Computed values

At the r²SCAN level, Ag3BS4 in Pmn21 shows a L* value of 43, a CIE a* of 22, a colour coordinate b* of 9 and a CIELAB chroma of 24.
At the r²SCAN level, AgCu3S2 in Ibam shows an average Bader charge of Ag of 0.40 e, an average Bader charge of Cu of 0.40 e and an average Bader charge of S of -0.81 e.
According to HSE, Cs3TcH8 in I-42m has a calculated smallest direct gap of 3.17 eV and a calculated band gap including spin-orbit coupling of 3.18 eV.
According to r²SCAN, Sc6Pd5Ga in Cmmm has a 4p-projected electron count per Ga site in the occupied bands of 2.8 and an occupied Ga 4p band center relative to the Fermi level of -2.43 eV.
According to r²SCAN, PtCu4Au4 in I4/mmm has a formation energy of -0.1 eV per atom.
According to r²SCAN, Y6Mg5Sb in Cmmm has a width of the hyperbolic frequency range of 0.00 eV and an average interband ε₂ between 800 and 2500 nm of 27.
At the r²SCAN level, LaPdZn3 in Cmcm shows a reflectivity at 450 nm of 59 %, a reflectivity at 550 nm of 66 %, a reflectivity at 633 nm of 65 % and a reflectivity at 650 nm of 65 %.
According to r²SCAN, CoPSe in P21/c has an electron mass 3° off the a-axis of 0.81 m_e, an electron mass parallel to the b-axis of 0.89 m_e and an effective mass of electrons at an angle of 3° to the normal of the ab plane of 1.6 m_e.
At the r2SCAN+rVV10 level, C4H16N10O6Se in P-1 shows a mean Bader basin volume V_Bader of C of 4.4 Å3, a mean Bader basin volume V_Bader of H of 2.4 Å3, a mean Bader basin volume V_Bader of O of 18.1 Å3, a mean Bader basin volume V_Bader of N of 15.2 Å3 and a mean Bader basin volume V_Bader of Se of 8.4 Å3.
According to r2SCAN+U+rVV10, KMgVCl6 in C2/c has an effective mass of electrons along the crystallographic a axis of 6.7 m_e and an electron mass parallel to the b-axis of 9.8 m_e.
At the r²SCAN level, YSc2RhIn3Ge2 in Amm2 shows a real permittivity ε′ at 633 nm of 11 and an absorptive part ε_2 of the complex permittivity for 633 nm light of 20.
At the r2SCAN+rVV10 shifted to the HSE06 gap level, C4H7NO2S in P212121 shows a refractive index along the a axis at 589 nm of 1.73, a refractive index along the b axis at 589 nm of 1.73 and a c-axis refractive index at 589 nm of 1.70.
According to r2SCAN shifted to the HSE06 gap, MgGaAlS4 in I-4 has an index of refraction at 589 nm for light polarized perpendicular to the c-axis of 2.22 and a c-axis refractive index at 589 nm of 2.23.
At the HSE level, LaPrCu2O2S2 in P4mm (remark: 4f levels left out) shows a calculated smallest direct gap of 2.91 eV.
According to r2SCAN+U, CoV(PO4)2 in P21/m has a distance to the convex hull of 48 meV per atom and a density of 3.62 g/cm³.
According to r²SCAN, CaMg5Ag2 in Immm has a reflectivity at 450 nm of 77 %, a reflectivity at 550 nm of 78 %, a reflectivity at 633 nm of 81 % and a reflectivity at 650 nm of 80 %.
At the r2SCAN+U+rVV10 shifted to the HSE06 gap level, C3H7CoNO7 in P212121 shows a photon energy hν at the 1 per micron onset of direct absorption of 4.86 eV, a calculated absorption onset relative to the band gap of 0.06 eV, a photon energy hν at the 10 per micron onset of direct absorption of 6.10 eV, an α at 589 nm (direct transitions only) of 0.00 per μm and an ideal PCE at 0.5 μm absorber thickness (direct transitions only) of 0.0 %.
According to r²SCAN, CoSi4 in P3121 has a Fermi-level density of states of 0.29 per eV per atom.
At the r²SCAN level, Ca4In3Sn in P4/mmm shows a mean Bader basin volume V_Bader of Ca of 15.5 Å3, a mean Bader basin volume V_Bader of In of 40.7 Å3 and a mean Bader basin volume V_Bader of Sn of 42.3 Å3.
At the r²SCAN level, BiTiS2 in P2/c shows a Fermi-level DOS including spin-orbit effects of 0.55 per eV per atom.
At the r2SCAN+U level, LiTl2PuBr6 in P21/c shows a 4p-projected electron count per Br site in the occupied bands of 5.4 and a centroid of the occupied Br 4p PDOS (E_VBM = 0) of -1.96 eV.
According to r2SCAN + spin-orbit coupling, BaB2TeO6 in R-3 has a VB spin splitting of 0.00 meV, a VB spin-splitting coefficient α of 0.00 eV Å, a conduction band spin-splitting energy of 0.00 meV and a SOC-induced spin-splitting parameter α (conduction band) of 0.00 eV Å.
According to r2SCAN+rVV10, CsLiTlBr3 in P21/m has an average Bader charge of Cs of 0.84 e, an average Bader charge of Li of 0.90 e, an average Bader charge of Tl of 0.67 e and an average Bader charge of Br of -0.80 e.
According to r²SCAN, Sm2Pd2Pb in P4/mbm has a principal EFG component V_zz at the Pd site of 11.9 ×10²¹ V/m², a (V_xx − V_yy)/V_zz at the Pd site of 0.07, a Pd quadrupolar coupling constant C_Q (absolute value) of 191 MHz, a highest Pd NQR frequency of 57.1 MHz, a principal EFG component V_zz at the Pb site of 18.3 ×10²¹ V/m² and a (V_xx − V_yy)/V_zz at the Pb site of 0.00.